Ba4 Cr1 Ni3 O28 P8 (space group #1) / r2SCAN+U / heat of formation -2.65 eV per atom
Ag1 Ga2 Yb1 (space group #62) / DFT-r2SCAN / bulk modulus B0 76 GPa
Mn1 O6 Sr2 Ti1 (space group #225) / r2SCAN+rVV10 / magnetization 0.00 T
orthorhombic WB(111) surface / DFT-r2SCAN / surface formation energy 2.32 J/m^2
Hf8 In4 N5 (space group #164) / DFT-r2SCAN / mean atomic volume 16.0 Å³ per atom
LaO(O2) (space group P-4m2) / DFT-r2SCAN / heat of formation -2.24 eV per atom
Co1 Ga2 V1 (space group #225) / r2SCAN+rVV10 / heat of formation -0.19 eV per atom
S4 Ta2 Tl1 (space group #11) / DFT-r2SCAN / mean atomic volume 23.0 Å³ per atom